Computed values

Calculations on ZrTa₃C₄(100) (I4/mmm, no. 139) with r2SCAN (remark: on (100), O next to Zr, H to C) yield an energy of H2O's fragments side by side in r2SCAN of -0.80 eV.

Calculations on Mg₂Zr(001) (C2/m, no. 12) with r2SCAN (remark: on (001), O next to Mg, H to Zr) yield an energy of H2O's fragments side by side in r2SCAN of -2.72 eV.

Calculations on ErMnSi(101) (Pnma, no. 62) with r2SCAN (remark: on (101), next to Er and Mn) yield an energy of H2O's fragments side by side in r2SCAN of -2.91 eV.

With r2SCAN, we obtain for Ni₁₅Zn₄Al(115) (P4/mmm, no. 123) (remark: on (115), O next to Al and Ni, H to Ni) an energy of H2O's fragments side by side in r2SCAN of -1.61 eV.

With r2SCAN, we obtain for Hf₅Zr₃N₂(001) (C2/m, no. 12) (remark: on the Hf3Zr side of (001), next to Hf and Zr) an energy of H2O's fragments side by side in r2SCAN of -4.16 eV.